First-principles data

BiTeF (P3m1), +1.6% uniaxial deformation along [11-20], cell otherwise fixed by r2SCAN+D3(BJ)-ATM+SOC => calculated bandgap 0.47 eV
Cs3KAu2AsP (Pm), -2% biaxial strain in the (001) plane by r2SCAN+SOC => calculated bandgap 0.90 eV
PtAu2Al (I4/mcm) by optB88-vdW => calculated bandgap 0.00 eV
zinc-blende CdSe (F-43m) by vdW-DF-cx => calculated bandgap 0.63 eV [measured: band gap 1.7 eV (zincblende, 300 K)]